Calculated properties

r²SCAN+U gives O3-type sodium chromite (remark: without scattering by spins) a lattice thermal conductivity along a at 300 K by the Boltzmann equation in r2SCAN+U of 31.49 W/(m K), a lattice thermal conductivity along b at 300 K by the Boltzmann equation in r2SCAN+U of 31.49 W/(m K), a lattice thermal conductivity along c at 300 K by the Boltzmann equation in r2SCAN+U of 11.01 W/(m K), a lattice thermal conductivity in its best direction at 300 K by the Boltzmann equation in r2SCAN+U of 31.49 W/(m K) and a mean lattice thermal conductivity with one isotope of each element at 300 K by the Boltzmann equation in r2SCAN+U of 24.90 W/(m K).
G0W0 from r²SCAN gives silver tetrachloroaurate (AgAuCl4) [C2/c, monoclinic] (start: r²SCAN) a least direct gap by G0W0 from r2SCAN of 2.14 eV and an excess of the least direct gap over the band gap by G0W0 from r2SCAN of 0.00 eV.